Calculated properties

amorphous SiO2 film surface with an areal OH density of 4.1/nm², reaction [C10H22Si]H* + RuO4 → [C10H22Si]ORuO2(OH)* at a full inhibitor layer of (dimethylamino)dimethyl(octyl)silane (bound by SiMe2(nOct)(NMe2) + H* → SiC10H23* + C2H7N; 2.8 per nm²), less one molecule per cell,, 1.45 nm² cell | r2SCAN+rVV10 (remark: one patch of a glass that a learned potential made; the reference layer relaxed to a lower form; the slab has a lower form) | reacting H–O bond distance at the saddle point 1.18 Å | reacting C–O bond distance at the saddle point 2.61 Å | reacting C–H bond distance at the saddle point 1.40 Å
amorphous HfO2 film surface with an areal OH density of 6.7/nm², reaction O-H* + Hf(MeCp)2Me(OMe) → O-Hf(MeCp)2Me* + MeOH (Hf(MeCp)2Me(OMe) = methoxo(methyl)bis(methylcyclopentadienyl)hafnium) at a full inhibitor layer of ethanol (bound by EtOH + OH* → C2H5O* + H2O; 5.9 per nm²), less one molecule per cell,, 1.19 nm² cell | r2SCAN+rVV10 (remark: a spectator ligand has slipped on or left its metal; one patch of a glass that a learned potential made) | shorter reacting H-O distance at the transition state 1.14 Å | longer of the two reacting H-O distances at the TS 1.25 Å | shorter reacting Hf-O distance at the transition state 2.17 Å | longer of the two reacting Hf-O distances at the TS 2.29 Å
w-CoO(0001) with a bridging OH density of 5.7 × 10¹⁴ cm⁻² (Co native oxide model), reaction Ru(tmm)(CO)3 → C7H5O3Ru* + H* (by C-H scission, and then H2O leaves to the gas; Ru(tmm)(CO)3 = tricarbonyl(trimethylenemethane)ruthenium) at a full inhibitor layer of (dimethylamino)trimethylsilane (bound by SiMe3(NMe2) + H* → SiC3H9* + C2H7N; 2.8 per nm²), less one molecule per cell,, 1.40 nm² cell | r2SCAN+rVV10 | reacting H–O bond distance at the saddle point 1.22 Å | reacting C–Co bond distance at the saddle point 2.21 Å | reacting C–H bond distance at the saddle point 1.43 Å | reacting O–Co bond distance at the saddle point 2.71 Å